Calculated properties

In4NPAs2 (No. 160) by GFN1-xTB (tight binding) (remark: without LO-TO splitting) -> highest optical phonon frequency at Γ 441 cm^-1
RuNbO4 (No. 65), (001) in-plane biaxial strain of +1% by DFT-PBEsol -> mean atomic volume 11.1 Å^3/atom
Rb2Ag4Mn2O5 (No. 14) by DFT-r2SCAN -> largest on-site spin moment 4.380 Bohr magnetons
ZrTi3O8 (Cmmm), +4.5% shear strain between [100] and [010] by GFN1-xTB (tight binding) (remark: doubtful) -> electron effective mass 1.64 m_0
HfSSe, two-dimensional crystal, uniaxially strained by -0.8% along a shortest lattice vector by DFT (LDA) -> valence band maximum below the vacuum level 5.80 eV
hcp Ag (No. 194) by EAM (force field) -> lowest q = 0 optical phonon frequency ν_opt (minus sign if imaginary) 64.06 cm^-1
MnFe2CoNi8 (Pmm2) by DFT-r2SCAN -> net magnetic moment μ 1.39 μB/atom
ReCoP (No. 62), +3.38% [010]/[100] shear strain by DFT-PBE -> density of states within about 0.4 eV of the Fermi energy 0.804 states/eV per atom, strain energy per atom 3.958 meV/atom, stress in shear 3.242 GPa